First-principles data

PBE0-D3(BJ) gives the gas-phase reaction TiMe4 + NH3 → TiMe3(NH2) + CH4 an imaginary frequency of the transition state (absolute value) of 1359 cm⁻¹, a r‡(N···H), breaking of 1.301 angstrom, a r‡(Ti···C), breaking of 2.363 angstrom, an internuclear distance of the partially formed C-H bond in the activated complex of 1.410 angstrom and an internuclear distance of the partially formed Ti-N bond in the activated complex of 2.081 angstrom.

PBE0-D3(BJ) predicts that the gas-phase reaction TiI4 + SiH4 → TiHI3 + SiH3I has an imaginary frequency of the transition state (absolute value) of 239 cm⁻¹, a r‡(Si···H), breaking of 1.637 angstrom, a r‡(Ti···I), breaking of 2.832 angstrom, an internuclear distance of the partially formed Ti-H bond in the activated complex of 1.808 angstrom and an internuclear distance of the partially formed I-Si bond in the activated complex of 2.720 angstrom.

PBE0-D3(BJ) predicts that the gas-phase reaction Ti(OtBu)4 + H2S → Ti(OtBu)3(SH) + tBuOH has an imaginary frequency of the transition state (absolute value) of 762 cm⁻¹, a r‡(S···H), breaking of 1.629 angstrom, a r‡(Ti···O), breaking of 1.968 angstrom, an internuclear distance of the partially formed O-H bond in the activated complex of 1.197 angstrom and an internuclear distance of the partially formed Ti-S bond in the activated complex of 2.980 angstrom.

PBE0-D3(BJ) gives the gas-phase reaction Al(CH2CHCH2)(CH3)2 → Al(CH2CHCH)(CH3) + CH4 an imaginary frequency of the transition state (magnitude) of 1400 cm⁻¹, a d(C–H) at the transition state for the bond being cleaved of 1.493 angstrom, a d(Al–C) at the transition state for the bond being cleaved of 2.153 angstrom and a carbon-hydrogen distance in the activated complex (bond being formed) of 1.443 angstrom.

PBE0-D3(BJ) predicts that the gas-phase reaction BH2(NEt2) → BH2(NHEt) + C2H4 has an imaginary frequency of the transition state (absolute value) of 2203 cm⁻¹, a r‡(C···H), breaking of 1.420 angstrom, a r‡(N···C), breaking of 2.001 angstrom and an internuclear distance of the partially formed N-H bond in the activated complex of 1.352 angstrom.

PBE0-D3(BJ) gives the gas-phase reaction Be(NMe2)2 → BeH(NMe2) + MeN=CH2 an imaginary frequency of the transition state (absolute value) of 215 cm⁻¹, a r‡(C···H), breaking of 2.068 angstrom, a r‡(Be···N), breaking of 1.781 angstrom and an internuclear distance of the partially formed Be-H bond in the activated complex of 1.406 angstrom.

PBE0-D3(BJ) gives the gas-phase reaction In(OiPr)3 → In(OH)(OiPr)2 + propene an imaginary frequency of the transition state (absolute value) of 1639 cm⁻¹, a r‡(C···H), breaking of 1.473 angstrom, a r‡(O···C), breaking of 1.791 angstrom and an internuclear distance of the partially formed O-H bond in the activated complex of 1.175 angstrom.

PBE0-D3(BJ) gives the gas-phase reaction SiH3(NsBu2) + NH3 → SiH2(NH2)(NsBu2) + H2 an imaginary frequency of the transition state (absolute value) of 1351 cm⁻¹, a r‡(N···H), breaking of 1.211 angstrom, a r‡(Si···H), breaking of 1.897 angstrom, an interatomic distance of the forming hydrogen-hydrogen bond in the transition structure of 1.129 angstrom and an internuclear distance of the partially formed Si-N bond in the activated complex of 1.885 angstrom.

PBE0-D3(BJ) predicts that the gas-phase reaction ZnH(OtBu) → ZnH(OH) + Me2C=CH2 has an imaginary frequency of the transition state (absolute value) of 1828 cm⁻¹, a r‡(C···H), breaking of 1.351 angstrom, a r‡(O···C), breaking of 1.943 angstrom and an internuclear distance of the partially formed O-H bond in the activated complex of 1.272 angstrom.

PBE0-D3(BJ) predicts that the gas-phase reaction NbI5 + H2O → NbI4(OH) + HI has an imaginary frequency of the transition state (absolute value) of 643 cm⁻¹, a r‡(O···H), breaking of 1.428 angstrom, a r‡(Nb···I), breaking of 3.413 angstrom, an internuclear distance of the partially formed I-H bond in the activated complex of 1.755 angstrom and an internuclear distance of the partially formed Nb-O bond in the activated complex of 2.014 angstrom.

ωB97M-V gives the gas-phase reaction Zr(OMe)3(OEt) → ZrH(OMe)3 + MeCHO an imaginary frequency of the transition state (absolute value) of 74 cm⁻¹, a r‡(C···H), breaking of 2.233 angstrom, a r‡(Zr···O), breaking of 2.419 angstrom and an internuclear distance of the partially formed Zr-H bond in the activated complex of 1.923 angstrom.

ωB97M-V gives the gas-phase reaction TaI5 + NH3 → TaI4(NH2) + HI an imaginary frequency of the transition state (absolute value) of 784 cm⁻¹, a r‡(N···H), breaking of 1.555 angstrom, a r‡(Ta···I), breaking of 3.463 angstrom, an internuclear distance of the partially formed I-H bond in the activated complex of 1.754 angstrom and an internuclear distance of the partially formed Ta-N bond in the activated complex of 2.055 angstrom.

PBE0-D3(BJ) predicts that the gas-phase reaction AlH2(hmds) → AlH + SiMe3(NHSiMe3) (hmds: bis(trimethylsilyl)amido) has an imaginary frequency of the transition state (absolute value) of 1516 cm⁻¹, a r‡(Al···H), breaking of 1.668 angstrom, a r‡(Al···N), breaking of 1.975 angstrom and an internuclear distance of the partially formed N-H bond in the activated complex of 1.457 angstrom.

PBE0-D3(BJ) gives the gas-phase reaction MoI4 + NH3 → MoI3(NH2) + HI an imaginary frequency of the transition state (absolute value) of 572 cm⁻¹, a r‡(N···H), breaking of 1.409 angstrom, a r‡(Mo···I), breaking of 4.473 angstrom, an internuclear distance of the partially formed I-H bond in the activated complex of 1.802 angstrom and an internuclear distance of the partially formed Mo-N bond in the activated complex of 1.982 angstrom.

PBE0-D3(BJ) gives the gas-phase reaction Se(OtBu)2 → Se(OH)(OtBu) + Me2C=CH2 an imaginary frequency of the transition state (absolute value) of 1168 cm⁻¹, a r‡(C···H), breaking of 1.270 angstrom, a r‡(O···C), breaking of 2.239 angstrom and an internuclear distance of the partially formed O-H bond in the activated complex of 1.368 angstrom.

PBE0-D3(BJ) gives the gas-phase reaction Te(NHMe)2 → TeH(NHMe) + HN=CH2 an imaginary frequency of the transition state (absolute value) of 721 cm⁻¹, a r‡(C···H), breaking of 1.376 angstrom, a r‡(Te···N), breaking of 2.571 angstrom and an internuclear distance of the partially formed Te-H bond in the activated complex of 1.921 angstrom.

ωB97M-V predicts that the gas-phase reaction HfCl3(OiPr) → HfHCl3 + Me2CO has an imaginary frequency of the transition state (absolute value) of 109 cm⁻¹, a r‡(C···H), breaking of 2.117 angstrom, a r‡(Hf···O), breaking of 2.170 angstrom and an internuclear distance of the partially formed Hf-H bond in the activated complex of 1.861 angstrom.

PBE0-D3(BJ) predicts that the gas-phase reaction SiH4 + H2O → SiH3(OH) + H2 has an imaginary frequency of the transition state (absolute value) of 1225 cm⁻¹, a r‡(O···H), breaking of 1.115 angstrom, a r‡(Si···H), breaking of 1.748 angstrom, an interatomic distance of the forming hydrogen-hydrogen bond in the transition structure of 1.157 angstrom and an internuclear distance of the partially formed Si-O bond in the activated complex of 1.874 angstrom.

PBE0-D3(BJ) gives the gas-phase reaction AsH2(iBu) → AsH + isobutane an imaginary frequency of the transition state (absolute value) of 347 cm⁻¹, a r‡(As···H), breaking of 1.645 angstrom, a r‡(As···C), breaking of 2.342 angstrom and an internuclear distance of the partially formed C-H bond in the activated complex of 1.288 angstrom.

PBE0-D3(BJ) gives the gas-phase reaction InH2(iBu) → InH3 + Me2C=CH2 an imaginary frequency of the transition state (absolute value) of 851 cm⁻¹, a r‡(C···H), breaking of 1.687 angstrom, a r‡(In···C), breaking of 2.337 angstrom and an internuclear distance of the partially formed In-H bond in the activated complex of 1.854 angstrom.

PBE0-D3(BJ) predicts that the gas-phase reaction TiI4 + H2O → TiI3(OH) + HI has an imaginary frequency of the transition state (absolute value) of 872 cm⁻¹, a r‡(O···H), breaking of 1.288 angstrom, a r‡(Ti···I), breaking of 3.416 angstrom, an internuclear distance of the partially formed I-H bond in the activated complex of 1.813 angstrom and an internuclear distance of the partially formed Ti-O bond in the activated complex of 1.880 angstrom.

PBE0-D3(BJ) gives the gas-phase reaction AsH2(NiPr2) → AsH + HNiPr2 an imaginary frequency of the transition state (absolute value) of 1492 cm⁻¹, a r‡(As···H), breaking of 1.633 angstrom, a r‡(As···N), breaking of 2.028 angstrom and an internuclear distance of the partially formed N-H bond in the activated complex of 1.410 angstrom.

PBE0-D3(BJ) predicts that the gas-phase reaction AlH2(OiPr) → AlH3 + Me2CO has an imaginary frequency of the transition state (absolute value) of 268 cm⁻¹, a r‡(C···H), breaking of 2.129 angstrom, a r‡(Al···O), breaking of 1.934 angstrom and an internuclear distance of the partially formed Al-H bond in the activated complex of 1.648 angstrom.

PBE0-D3(BJ) gives the gas-phase reaction ZnH(NEtMe) → ZnH2 + MeN=CHMe an imaginary frequency of the transition state (absolute value) of 719 cm⁻¹, a r‡(C···H), breaking of 1.637 angstrom, a r‡(Zn···N), breaking of 2.048 angstrom and an internuclear distance of the partially formed Zn-H bond in the activated complex of 1.682 angstrom.